Crystal & System & Functional & Clamped-ion e33 [C/m²] & Internal-strain term of e33 [C/m²] & Clamped-ion elastic modulus C33 [GPa] \\
\hline
wurtzite GaN with 8.33% Zn and 8.33% Zr on the cation sublattice & (0001) layer biaxially strained by +2%, one quasi-random Ga$_{40}$Zn$_{4}$Zr$_{4}$N$_{48}$ structure, one polar domain & r²SCAN+rVV10 & -0.83 & 2.33 & 399 \\
HfO$_{2}$:(Ba,W) in the polar Pca2₁ phase, on 6.25% and 6.25% of cation sites respectively & zero stress, single Hf$_{28}$Ba$_{2}$W$_{2}$O$_{64}$ SQS, single domain, axis 1 ∥ long axis, axis 3 ∥ P (fluorite reference) & r²SCAN+rVV10 & 0.61 & -2.50 & 439 \\